Within LDA, cubic TaNiGa (F-43m) (remark: doubtful: the gap is so narrow that the bands may be inverted) is found to have a hole eff. mass (directional harmonic avg.) of 0.173 m_0.